{"formula": "AlH2(Me-amd) adsorbed on Al-terminated θ-CuAl2(001)", "case": "Me-amd: N,N'-dimethylacetamidinate", "xc": "detailed balance with unit sticking on optB88-vdW//rev-vdW-DF2", "remark": "the same calculation in rev-vdW-DF2 missed its lab check on binding energies", "log10 of the desorption rate constant in s⁻¹ (200 °C)": -1.8, "log10 of the desorption rate constant in s⁻¹ (300 °C)": 2.2}
{"formula": "cyclo[C(CHCHO)CHCHCHCH] surface species on rhodium (100)", "xc": "detailed balance with unit sticking on RPBE//rev-vdW-DF2", "remark": "the same calculation in rev-vdW-DF2 missed its lab check on binding energies", "log10 of the desorption rate constant in s⁻¹ (200 °C)": -8.0, "log10 of the desorption rate constant in s⁻¹ (300 °C)": -3.2, "log10 of the desorption rate constant in s⁻¹ (400 °C)": 0.2}